Simulation summary

- CuPdAl2O4 (R-3m): DFT-r2SCAN ΔE_f -2.26 eV per atom
- cubic Fe2Pd (Fd-3m): DFT-r2SCAN total magnetic moment per atom 1.99 μ_B/atom
- rhombohedral CsTaBr6 (R-3): r²SCAN+rVV10 total magnetic moment per atom 0.00 μ_B/atom
- cubic YSn3: phonons alone in r²SCAN, at 300 K electron MFP at 300 K from r²SCAN 3.6 nm
- triclinic HBO2 (P1): DFT-r2SCAN elastic shear modulus 70 GPa, E 159 GPa
- cubic Na16In4GeTe12 (I23): DFT-HSE06 (remark: without LO-TO splitting) highest-frequency Γ mode without LO–TO splitting 232 1/cm
- orthorhombic CuFe2Se3 (Pnma): DFT-r2SCAN total magnetic moment per atom 0.00 μ_B/atom
- tetragonal SrRhGeH (P4/mmm): DFT-r2SCAN v_F (rms) 4.81 10⁵ m/s, plasma frequency anisotropy ω_p,mid/ω_p,min 5.8
- orthorhombic Bi2SeS2 (Pnma): r²SCAN+rVV10 ΔE_f -0.45 eV per atom
- orthorhombic Sc2HfN3 (Immm): DFT-r2SCAN width of the transparency window above the lowest plasmon 0.75 eV, width of the spectral range with hyperbolic behavior 0.00 eV, chroma C* 70, lightness L* 46, red–green coordinate a* 70, b* 3
- MnAl6C5 (P2/c): DFT-r2SCAN total magnetic moment per atom 0.00 μ_B/atom
- rhombohedral Bi2VTe4 (R-3m): r²SCAN+rVV10 ΔE_f -0.33 eV per atom